## t-Hf₀.₅Zr₀.₅O₂ (001) slab in vacuum (P42/nmc, 6 cation layers), indexing cell: 3.6 × 3.6 × 5.2 Å, cation order: alternating Hf/Zr planes, biaxial strain: -1.5%, adsorbates: none
HSE06 on r2SCAN+rVV10 geometries results
remark: this method missed its lab check; the k-mesh can miss a band edge
E_vac − E_VBM(bulk) averaged over both surfaces: 8.96 eV

## isolated slab with 6 metal-atom layers built from bulk P21/c HfO₂ in the (010) orientation, bare slab subjected to a biaxial strain of -1.5%
HSE06 on r2SCAN+rVV10 geometries results
remark: not checked against measurements; the k-mesh can miss a band edge
average ionization potential of the two surfaces: 9.25 eV
electron affinity χ (two-surface average): 3.69 eV
calculated band gap (counting any surface states): 5.6 eV

## freestanding (110)-oriented ZrO₂ thin film 4 cation layers thick, cut from the ferroelectric orthorhombic Pca2_1 phase, without surface passivation, polar axis along [001]
HSE06 on r2SCAN+rVV10 geometries results
remark: not checked against measurements; the k-mesh can miss a band edge
average ionization potential of the two surfaces: 6.69 eV
electron affinity χ (two-surface average): 1.52 eV
calculated band gap (counting any surface states): 5.2 eV